Calculated properties

r2SCAN predicts that NiPd3Al4 [#123] has an elastic tensor component C11 of 221 GPa, an elastic tensor component C12 of 143 GPa, an elastic tensor component C13 of 155 GPa, an elastic tensor component C33 of 210 GPa, an elastic tensor component C44 of 100 GPa and an elastic tensor component C66 of 96.5 GPa.
r2SCAN gives ZrCrCo [#38] an elastic tensor component C44 of 38.4 GPa, an elastic tensor component C55 of 49.0 GPa and an elastic tensor component C66 of 50.2 GPa.
r2SCAN predicts that CaZrP2 [#166] has an elastic tensor component C11 of 164 GPa, an elastic tensor component C12 of 41.6 GPa, an elastic tensor component C13 of 53.2 GPa, an elastic tensor component C33 of 149 GPa, an elastic tensor component C44 of 70.1 GPa and an elastic tensor component C14 of 20.6 GPa.
r2SCAN+rVV10 predicts that gamma-AlO(OH) [#36] has an elastic tensor component C11 of 362 GPa, an elastic tensor component C12 of 21.0 GPa, an elastic tensor component C13 of 91.1 GPa, an elastic tensor component C22 of 133 GPa, an elastic tensor component C23 of 74.7 GPa and an elastic tensor component C33 of 332 GPa.
r2SCAN+rVV10 gives Rb6Sn5I6F10 [C2/m] an elastic tensor component C44 of 6.3 GPa, an elastic tensor component C55 of 10.4 GPa, an elastic tensor component C66 of 10.6 GPa, an elastic tensor component C15 of -8.6 GPa, an elastic tensor component C25 of -0.5 GPa and an elastic tensor component C35 of 0.8 GPa.
r2SCAN+rVV10 gives YGaI [P-3m1] an elastic tensor component C11 of 104 GPa, an elastic tensor component C12 of 23.3 GPa, an elastic tensor component C13 of 12.2 GPa, an elastic tensor component C33 of 40.1 GPa, an elastic tensor component C44 of 12.1 GPa and an elastic tensor component C14 of 4.5 GPa.
r2SCAN predicts that CrFeIr6 [#123] has an elastic tensor component C11 of 481 GPa, an elastic tensor component C12 of 220 GPa, an elastic tensor component C13 of 218 GPa, an elastic tensor component C33 of 482 GPa, an elastic tensor component C44 of 230 GPa and an elastic tensor component C66 of 243 GPa.
r2SCAN+rVV10 predicts that AuSbS3 [#14] has an elastic tensor component C46 of -3.5 GPa.
r2SCAN gives Hf2Se3 [#148] an elastic tensor component C15 of -5.3 GPa.
r2SCAN gives Hf3InN [#63] an elastic tensor component C44 of 83.7 GPa, an elastic tensor component C55 of 106 GPa and an elastic tensor component C66 of 110 GPa.
r2SCAN predicts that Y7ScO12 [C2/c] has an elastic tensor component C11 of 248 GPa, an elastic tensor component C12 of 113 GPa, an elastic tensor component C13 of 95.1 GPa, an elastic tensor component C22 of 227 GPa, an elastic tensor component C23 of 112 GPa and an elastic tensor component C33 of 242 GPa.
r2SCAN+rVV10 predicts that C2H3AgN4 [#15] has an elastic tensor component C46 of 9.4 GPa.
r2SCAN gives Sr2RhPtSn4 [#38] an elastic tensor component C11 of 100 GPa, an elastic tensor component C12 of 74.5 GPa, an elastic tensor component C13 of 33.0 GPa, an elastic tensor component C22 of 125 GPa, an elastic tensor component C23 of 39.4 GPa and an elastic tensor component C33 of 74.3 GPa.
r2SCAN predicts that EuPdSb [#62] has an elastic tensor component C44 of 43.2 GPa, an elastic tensor component C55 of 38.3 GPa and an elastic tensor component C66 of 34.0 GPa.
r2SCAN gives Sc6MoBi2 [P-62m] an elastic tensor component C11 of 127 GPa, an elastic tensor component C12 of 47.2 GPa, an elastic tensor component C13 of 44.5 GPa, an elastic tensor component C33 of 107 GPa and an elastic tensor component C44 of 53.6 GPa.
r2SCAN predicts that SrSn(PO4)2 [#15] has an elastic tensor component C11 of 97.0 GPa, an elastic tensor component C12 of 52.9 GPa, an elastic tensor component C13 of 31.6 GPa, an elastic tensor component C22 of 205 GPa, an elastic tensor component C23 of 66.1 GPa and an elastic tensor component C33 of 134 GPa.